Computed values

schafarzikite-type zinc antimonite / HSE06 hybrid DFT / computed minimum vertical gap between the valence and conduction bands: 3.75 eV / mass per unit volume: 5.60 g/cm³ / formation energy with respect to competing phases: 6 meV atom⁻¹
molybdenum sesquioxide [R-3c] / r2SCANh / largest local moment: 0.95 μB / saturation magnetization: 0.00 T
hR24-tungsten triboride / r2SCAN meta-GGA / E_form: -0.31 eV atom⁻¹
lutetium orthoarsenate [I4_1/amd], gap: HSE06, wavelength: 355, thickness: 500 / r2SCAN with independent particles and HSE06's gap, at 355 nm / n at 355 nm (for ħω < direct Eg): 1.88 / Δn at 355 nm (for hν < direct Eg): 0.103
MnFe2 [Cmcm] / r2SCAN meta-GGA (remark: the magnetic order is undecided) / largest local moment: 3.61 μB / saturation magnetization: 2.78 T / abs(P(EF)): 52 %
zinc-blende magnesium selenide / r2SCAN+rVV10 / shear modulus: 17 GPa / Young's modulus E: 46 GPa
ordered Mg0.5Cd0.5Se [Pna2_1], temperature: 300 / Boltzmann equation in r2SCAN+rVV10 / BTE-calculated mean phonon thermal conductivity κph at 300 K using the r²SCAN functional: 4.19 W m⁻¹ K⁻¹ / lattice thermal conductivity along the least conductive direction at 300 K (BTE, r2SCAN): 3.84 W m⁻¹ K⁻¹ / max/min LTC anisotropy at 300 K (DFT-r2SCAN + BTE): 1.23 / mean phonon Γ/ω at 300 K (r2SCAN BTE): 1.21 % / ratio of coherence conductivity κc to total lattice thermal conductivity κL at 300 K (BTE with the r2SCAN functional): 2.41 %
sodium indate [R-3m] / r2SCAN with independent particles and HSE06's gap / Abbe number Vd: 32.8 / spread of the absorption onset energy E_onset between polarisations: 0.05 eV / independent-particle electronic dielectric constant: 3.40 / photovoltaic efficiency limit for an absorber thickness of 500 nm: 0.0 % / optical absorption coefficient α at 589 nm: 0.00 per μm
Ag2HgGeTeS3 [P1], gap: own, wavelength: 2000, thickness: 500 / r2SCAN with independent particles and r2SCANh's gap, at long wavelengths / index of refraction n(λ → ∞) at the independent-particle level: 2.80 / Δn(ω→0) in the IPA: 0.175
mercury(II) tungstate [C2/c] / r2SCANh / computed VBM–CBM gap: 3.56 eV
double perovskite NiMnIn2O6, (010) surface plane / r2SCAN meta-GGA / surface energy per unit area: 1.52 J/m2
aluminium antimonate [Cmmm] / r2SCAN meta-GGA / E_form: -2.31 eV atom⁻¹
Zr3SiN [Cmcm] / r2SCAN meta-GGA / E_form: -1.30 eV atom⁻¹
Sr2Au3Bi [Fmmm] / r2SCAN meta-GGA / mass per unit volume: 9.72 g/cm³ / formation energy with respect to competing phases: 34 meV atom⁻¹ / E_coh: 3.48 eV atom⁻¹ / DOS at the Fermi level: 0.30 per eV per atom
CuMg2AlSe4 [I-42m] / a symmetry test for polarity (on r2SCAN's structure) / ideal switching field: 0 MV/cm
SrAg5 [P6/mmm] / r2SCAN meta-GGA / computed VBM–CBM gap: 0.00 eV
Ba2Hg3Tl3 [P-6m2] / r2SCAN meta-GGA / mass per unit volume: 9.61 g/cm³ / formation energy with respect to competing phases: 38 meV atom⁻¹ / E_coh: 1.88 eV atom⁻¹ / DOS at the Fermi level: 0.73 per eV per atom
Ca2P2Se6 [P2_1/c] / r2SCAN, averaged at 300 K, over all directions / ⟨mh*⟩: 1.82 m₀
Sc4Pd2In5 [Pbam], no spin / r2SCAN meta-GGA / E_form: -0.64 eV atom⁻¹
ordered Cd0.2Zn0.8Te [P3m1] / r2SCAN+rVV10 / shear modulus: 21 GPa / Young's modulus E: 56 GPa
Ba2Sc2O5 [Pbam] / HSE06 hybrid DFT / HSE06 lattice thermal conductivity along the most conductive direction at 300 K: 4.27 W m⁻¹ K⁻¹
In5PbSb3Te [P1] / Boltzmann equation in r2SCAN+rVV10 (remark: without scattering by electrons; metallic, and in good metals electrons carry most of the heat; the lattice part leaves out scattering by electrons, so may be too high) / max/min LTC anisotropy at 300 K (DFT-r2SCAN + BTE): 1.06 / lattice thermal conductivity along the least conductive direction at 300 K (BTE, r2SCAN): 2.93 W m⁻¹ K⁻¹ / BTE-calculated mean phonon thermal conductivity κph at 300 K using the r²SCAN functional: 3.01 W m⁻¹ K⁻¹
Mg3MnO4 [I4/mmm] / Boltzmann equation in r2SCAN+U / proportion of κ_lat due to intermode phonon tunnelling at 300 K (Boltzmann transport, r²SCAN+U): 2.74 % / mode-averaged phonon linewidth normalized by frequency at 300 K in r2SCAN with a Hubbard U correction: 1.4 %
YPd2O4 [I41/a] / r2SCAN, intrinsic part, bands filled at 300 K / SHC for spin along the spin-current direction (r2SCAN): 63 ħ/e S/cm / spin-Hall conductivity (SHC) at the r²SCAN level: 60 ħ/e S/cm
ferroelectric LN, temperature: 300, grain: 50, mass of: Li, mass: 1.0 / Boltzmann equation in r2SCAN, with Li's mass set to 1 / off-diagonal share of the phonon thermal conductivity at 300 K from r2SCAN Boltzmann transport with one atomic species assigned a different mass: 4.94 % / four-phonon contribution to the total scattering rate of heat-carrying phonons at 300 K with one element's mass modified (BTE, r2SCAN): 5.7 % / phonon mean free path at 50% cumulative lattice thermal conductivity at 300 K (BTE, r2SCAN, one element's mass changed): 30.3 nm / lattice thermal conductivity along the a axis at 300 K from the Boltzmann transport equation in r2SCAN with the atomic mass of one element changed: 7.56 W m⁻¹ K⁻¹ / κL along b at 300 K (r2SCAN, phonon BTE, modified mass for one element): 7.56 W m⁻¹ K⁻¹ / r²SCAN Boltzmann transport lattice thermal conductivity κ_lat along c at 300 K with an artificial mass for one element: 8.66 W m⁻¹ K⁻¹
Hf5Bi4 [P63/mcm] / r2SCAN, intrinsic part, bands filled at 300 K / spin-Hall conductivity (SHC) at the r²SCAN level: -891 ħ/e S/cm / SHC for spin along the spin-current direction (r2SCAN): 123 ħ/e S/cm
B1 calcium polonide / HSE06 hybrid DFT / computed minimum vertical gap between the valence and conduction bands: 2.48 eV
ZrTa2C2 [R-3m], spin-orbit: if heavy / Eliashberg theory (on r2SCAN's linear response, with PBEsol's spin-orbit correction) / isotropic Eliashberg Tc: 0.0 K / anisotropic Eliashberg Tc (r2SCAN, with any spin-orbit correction): 0.0 K / electron-phonon coupling constant λ: 0.22 / r2SCAN logarithmically averaged phonon energy ħω_log, with the spin-orbit coupling correction if any: 31.1 meV / γ (r2SCAN, with SOC correction if any): 2.78 mJ/(mol K²) / product λ⟨ω²⟩ of EPC constant and mean square phonon frequency in r2SCAN, with any SOC correction: 508 meV²
TiIr3Al2 [P-3m1] / r2SCAN meta-GGA / fraction of incident solar radiation absorbed by a flat surface: 52 % / daylight transmittance at a film thickness of 10 nm: 28 % / negative of the ratio of the real to the imaginary part of the permittivity at 633 nm: 0.00 / optical reflectivity at a wavelength of 633 nm: 44 % / redness minus yellowness (a* − b*): 2.9
Sc5Pd2 [Cccm] / r2SCAN meta-GGA / computed VBM–CBM gap: 0.00 eV
Al3BN4 [Cm] / HSE06 hybrid DFT / computed minimum vertical gap between the valence and conduction bands: 5.32 eV / mass per unit volume: 3.33 g/cm³ / formation energy with respect to competing phases: 262 meV atom⁻¹
Ba3PdIn2 [C2/c] / r2SCAN meta-GGA / mass per unit volume: 5.44 g/cm³ / formation energy with respect to competing phases: 42 meV atom⁻¹ / E_coh: 3.04 eV atom⁻¹ / DOS at the Fermi level: 0.65 per eV per atom